Simulation summary

Q: What does one-shot HSE06 on r2SCAN+rVV10 orbitals and geometries give for a freestanding (111)-oriented nonpolar Pbcn Hf0.5Zr0.5O2 thin film with a thickness of 5 cation layers (indexed on a 4.9 × 5.7 × 5.2 Å cell, Hf and Zr in alternate planes, with 4 H2O taken up on each face per 48 Å² cell) (remark: the same calculation in r2SCAN+rVV10 missed its lab check; the bare film is only metastable)?
A: The ΔE per adsorbed H2O with respect to the clean film (negative when adsorption is favored) is -1.148 eV.

Q: What does HSE06 on r2SCAN+rVV10 geometries give for a polar o-phase (Pca21) HfO2 (101) film with 8 layers of metal ions and vacuum on both sides (polar axis c, with 1 × (O replaced by N on the positive face and O replaced by F on the negative face) per 36 Å² cell) (remark: not checked against measurements; the bare film is only metastable)?
A: The energy change from the bare film (per pair of charges put on the faces, taking up HF and NH3 and giving off H2O, negative if favorable) is -0.596 eV and the ΔIP vs. bare film (bulk VBM reference, mean of both surfaces) is 0.46 eV.

Q: What does LDA on r2SCAN+rVV10 geometries give for an isolated slab with 8 metal-atom layers built from bulk P42/nmc ZrO2 in the (112) orientation (indexed on a 3.6 × 3.6 × 5.2 Å cell, with 1 × (3 O replaced by 2 N) on each face per 37 Å² cell) (remark: not checked against measurements; the bare film is only metastable; it may have no barrier to the lower form; only metastable)?
A: The energy to replace 3 O of the bare film with 2 N, using NH3 and producing H2O (negative if favored) is 4.232 eV.